Simulation summary

At the vdW-DF2 level, ordered Pt3Si0.5Ge1.5 (C2/m) (+1.6% [100] uniaxial strain) shows a density of states N(E) averaged over approximately EF ± 0.2 eV of 0.453 states/eV per atom, an E_strained − E_unstrained of 0.622 meV atom⁻¹ and a longitudinal stress in uniaxial tension (+) or compression (−) of 0.830 GPa. According to r2SCAN+SOC, CdIn2LaZn (I-4m2) has a density of states N(E) averaged over approximately EF ± 0.2 eV of 0.266 states/eV per atom. At the r2SCAN meta-GGA level, Ba5In (P4/mmm) ((100)-plane biaxial strain: -1.2%) shows a density of states N(E) averaged over approximately EF ± 0.2 eV of 1.429 states/eV per atom, an E_strained − E_unstrained of 1.344 meV atom⁻¹ and an average in-plane stress (tensile positive) of -0.303 GPa. At the WC level, AgSe2Tl (R-3m) (under biaxial strain of +2.4% in the (11-20) plane, other dimensions fixed) shows a density of states N(E) averaged over approximately EF ± 0.2 eV of 0.689 states/eV per atom and a mean Fermi speed of 5.202 10⁵ m/s. At the HSE06 hybrid DFT level, Nb2Ru (P-3m1) (at 8 gigapascals) shows a density of states N(E) averaged over approximately EF ± 0.2 eV of 0.315 states/eV per atom. At the r2SCAN meta-GGA level, CuZn3 (I4/mmm) (fixed Au3Cu cell) shows a density of states N(E) averaged over approximately EF ± 0.2 eV of 0.330 states/eV per atom and a mean Fermi speed of 10.85 10⁵ m/s. At the HSE06 hybrid DFT level, Ge2NbTiY2 (P-4m2) (fixed Sc2TiNbGe2 cell) shows a density of states N(E) averaged over approximately EF ± 0.2 eV of 0.405 states/eV per atom, a spin polarisation of the electronic states near the Fermi level of 37.07 % and a highest spin moment of any atom of 0.240 μB. According to DFT-LDA, AlMoNiTa (F-43m) has a density of states N(E) averaged over approximately EF ± 0.2 eV of 0.519 states/eV per atom and a mean Fermi speed of 2.645 10⁵ m/s.